Computed values

When LuTe₂Tl (R3̄m) is calculated with r²SCAN+SOC, the valence spin splitting is 0.00 meV, the valence spin splitting coefficient α is 0.00 eV Å, the conduction spin splitting is 0.00 meV and the conduction spin splitting coefficient α is 0.00 eV Å.
When Al₂Pd₄YZr (P6̄m2) is calculated with DFT (r2SCAN), the plasma frequency is 4.46 eV, the rms Fermi velocity is 4.79 ×10⁵ m/s, the resistivity times mean free path is 12.6 ×10⁻¹⁶ Ω m², the lowest plasma frequency is 3.24 eV, the highest plasma frequency is 4.96 eV and the resistivity times mean free path along best axis is 10.8 ×10⁻¹⁶ Ω m².
We ran DFT (r2SCAN) on PTaV (Pnma) and found that its mean Bader basin volume (Ta) is 14.4 Å³, its mean Bader basin volume (V) is 10.1 Å³ and its mean Bader basin volume (P) is 16.9 Å³.
We ran DFT (r2SCAN) on CeIn₇Pt₂ (I4/mmm) and found that its density is 9.47 g/cm³.